DFT results

| Formula | Symmetry | System | Theory | Maximum change in position of a host atom [Å] |
|---|---|---|---|---|
| In4PAs3 | #25 | neutral interstitial F, 32-atom cell | LDA | 0.198 |
| MgZnO2 | R-3m | neutral Li interstitial, 28-atom cell | GGA-PBE | 0.346 |
| TaSi4C5 | #156 | neutral interstitial Si, 40-atom cell | GGA-PBE | 0.303 |
| NbTaN2 | #187 | neutral interstitial O, 36-atom cell | LDA | 0.147 |